First-principles data

Formula, Symmetry, System, Theory, Minimum optical phonon frequency ω_min at the Γ point (imaginary modes negative) [cm⁻¹]
ZrSi2CGe2, Imm2, "+3% biaxial strain in the (100) plane, other dimensions held", GGA-PBEsol, 51.29